When tetragonal HgKBrCl (I4/mmm) is calculated with hybrid DFT (HSE06), the calculated band gap is 1.0 eV.
When orthorhombic HgYCsTe$_{3}$ (Cmcm) is calculated with hybrid DFT (HSE06), the calculated band gap is 1.7 eV.
We ran hybrid DFT (HSE06) on tetragonal PbBaBr$_{2}$F$_{2}$ (P4mm) and found that its calculated band gap is 4.4 eV.
When tetragonal TiCa$_{2}$O$_{4}$ (I4/mmm) is calculated with hybrid DFT (HSE06), the calculated band gap is 3.5 eV.
When rhombohedral ordered SnAs$_{0.5}$P$_{0.5}$ (R3m) is calculated with hybrid DFT (HSE06), the calculated band gap is 0.0 eV.
When cubic AlZnYLi (F$\bar{4}$3m) is calculated with DFT (r2SCAN), the calculated band gap is 0.0 eV.
We ran hybrid DFT (HSE06) on CsBrCl4 (I4/mcm) and found that its calculated band gap is 3.4 eV.
When BaPd2Sb2 (I4/mmm) is calculated with r2SCAN+rVV10, the calculated band gap is 0.0 eV.
We ran hybrid DFT (HSE06) on monoclinic NaICl$_{4}$ (sodium tetrachloroiodate) (C2/m) and found that its calculated band gap is 3.3 eV.
We ran DFT (PBE) on RhCd2 (P4/mmm) and found that its calculated band gap is 0.0 eV.
When orthorhombic In$_{2}$O$_{5}$C (Pnma) is calculated with hybrid DFT (HSE06), the calculated band gap is 3.7 eV.
When tetragonal Ga$_{2}$ZnNb (P4/mmm) is calculated with DFT (r2SCAN), the calculated band gap is 0.0 eV.
When orthorhombic PbCu$_{2}$Lu$_{2}$ (Cmmm) is calculated with r2SCAN+rVV10, the calculated band gap is 0.0 eV.
We ran hybrid DFT (HSE06) on Ga2SbP (P-4m2) and found that its calculated band gap is 0.8 eV.
When InF3 (R-3c) is calculated with DFT (r2SCAN), the calculated band gap is 5.1 eV. Experimentally, InF3 (R-3c) has a band gap of 8.2 eV.
When triclinic IBrCl$_{2}$ (P$\bar{1}$) is calculated with hybrid DFT (HSE06), the calculated band gap is 2.3 eV.
When CaBe2P2 (P-3m1) is calculated with DFT (r2SCAN), the calculated band gap is 1.0 eV.
We ran hybrid DFT (HSE06) on NbS2BrCl (P-1) and found that its calculated band gap is 2.4 eV.
We ran hybrid DFT (HSE06) on YBi3O2S4 (P4mm) and found that its calculated band gap is 1.0 eV.
We ran DFT (r2SCAN) on monoclinic Ru$_{4}$Ni$_{16}$Ti$_{3}$P$_{6}$ (C2) and found that its calculated band gap is 0.0 eV.
We ran hybrid DFT (HSE06) on Ca(BH4)2 (P42/m) and found that its calculated band gap is 6.6 eV.
When monoclinic Rb$_{4}$Sb$_{2}$O$_{5}$ (P2$_{1}$/m) is calculated with DD-r2SCANH with spin-orbit coupling, the calculated band gap is 4.7 eV.
We ran DD-r2SCANH with spin-orbit coupling on NaTlB2S6 (P1) and found that its calculated band gap is 3.1 eV.
When CuAuH2Se2 (P2/c) is calculated with hybrid DFT (HSE06), the calculated band gap is 2.4 eV.